First-principles data

Task: estimate the optB88-vdW//rev-vdW-DF2 result for the surface reaction SiI3N(C(CH3)(NCH(CH3)2))(CH(CH3)2)(ads) → iPr-amd(ads) + SiI3(ads) on NiSi2(111) with Si termination (iPr-amd: N,N'-diisopropylacetamidinate) (remark: the same calculation in rev-vdW-DF2 missed its lab check).
Answer: transition-state energy relative to the gas-phase reactant 1.01 eV

Task: estimate the PBE0-D3(BJ) result for the gas-phase reaction Y(EtCp)3 + HF → Y(EtCp)2F + EtCpH.
Answer: magnitude of the imaginary vibrational frequency at the first-order saddle point 202 cm^-1, RTS(F-H) for bond breaking 1.083 Å, RTS(Y-C) for bond breaking 3.626 Å, TS C-H bond distance (bond being made) 1.519 Å and TS Y-F bond distance (bond being made) 2.264 Å

Q: What does DFT (LDA) give for polar orthorhombic (Pca21) HfO2 with Lu on 6.25% of the cation sites and Ta on 6.25% of the cation sites (stress-free, one quasi-random Hf28Lu2Ta2O64 cell, single domain, axis 1 the long one and 3 along the polarization as counted from fluorite) (remark: not checked against measurements)?
A: The elastic constant C11 is 423 GPa, the elastic constant C22 is 413 GPa, the elastic constant C33 is 396 GPa, the elastic constant C23 is 139 GPa, the elastic constant C13 is 134 GPa and the elastic constant C12 is 170 GPa.

Q: What does ωB97X-D3(BJ) give for an intermediate formed when RhCl(CO)2 undergoes gas-phase ligand exchange with AlI3 to yield RhI(CO)2 and AlClI2 (singlet, with both the old and the new bonds)?
A: The Rh–Cl distance (bond broken in the reaction) is 2.43 Å, the Mayer bond order (MBO) of the Rh–Cl bond cleaved during the reaction is 0.46, the Al–I distance (bond broken in the reaction) is 2.58 Å, the Mayer bond order (MBO) of the Al–I bond cleaved during the reaction is 0.73, the Rh–I distance (bond formed in the reaction) is 2.66 Å and the Rh-I Mayer bond order (bond formed by the reaction) is 0.60.